Simulation summary

We ran PBEsol+U on spinel nickel germanate and found that its largest local spin magnetic moment μ_spin is 1.784 Bohr magnetons. Measurements on it find an ordered moment of 2.2 μB (cubic, for Ni, 4.2 K).
When Co on the Fe site (Co(Fe)) in calcite-type iron borate (1 in 8) is calculated with DD-RSH-CAM, the largest local spin magnetic moment μ_spin is 4.435 Bohr magnetons.
When the (001) surface of MnSbSe2Br (space group Pnma) (12.7 Å film) is calculated with LDA (remark: not the ground state), the largest local spin magnetic moment μ_spin is 4.532 Bohr magnetons.
When barium copper nickel fluoride (BaCuNiF6) (space group #5) is calculated with LDA, the largest local spin magnetic moment μ_spin is 1.738 Bohr magnetons.
When potassium chromium oxide (K3CrO8) (space group #121) is calculated with r2SCAN, the largest local spin magnetic moment μ_spin is 1.120 Bohr magnetons.
When FH4MnO5P (space group #2) is calculated with TASK, the largest local spin magnetic moment μ_spin is 4.681 Bohr magnetons.
We ran PBEsol on NpOS (space group #129) and found that its largest local spin magnetic moment μ_spin is 2.657 Bohr magnetons.
When Ba3CoTa2O9 (space group P-3m1) is calculated with PBEsol+U, the largest local spin magnetic moment μ_spin is 2.686 Bohr magnetons.
We ran HLE16 on the (11-20) surface of MnPbTeO6 (space group P312) (5.1 Å film) (remark: not the ground state) and found that its largest local spin magnetic moment μ_spin is 3.289 Bohr magnetons.
We ran HISS on the (101) face of Rh4CoAl5 intermetallic (space group #123) (11.6 Å film) and found that its largest local spin magnetic moment μ_spin is 1.521 Bohr magnetons.
We ran r2SCAN on silver manganese indium telluride (AgMnInTe3) (space group #1) and found that its largest local spin magnetic moment μ_spin is 4.461 Bohr magnetons.
When Pd substituting for Ga in wurtzite GaAs (space group P63mc) (1 in 18) is calculated with r2SCAN, the largest local spin magnetic moment μ_spin is 0.264 Bohr magnetons.
We ran mBEEF on Se on the O site (Se(O)) (site 1 of 2) in Rh2O3(II)-type iron(III) oxide (1 in 24) and found that its largest local spin magnetic moment μ_spin is 4.154 Bohr magnetons.
We ran BEEF-vdW on double perovskite Bi2MnNiO6 (space group #14) and found that its largest local spin magnetic moment μ_spin is 2.801 Bohr magnetons.
We ran r2SCAN on vanadium on the Ti site (5-fold site) in O8SiTi3 (space group #8) (1 in 9) (remark: doubtful: the result may have an error that comes from the set-up or the analysis) and found that its largest local spin magnetic moment μ_spin is 0.749 Bohr magnetons.
When a neutral Mn-site vacancy (v(Mn)) in manganese vanadium selenide (MnVSe3) (space group #6) (30-atom cell) is calculated with HSE06, the largest local spin magnetic moment μ_spin is 4.026 Bohr magnetons.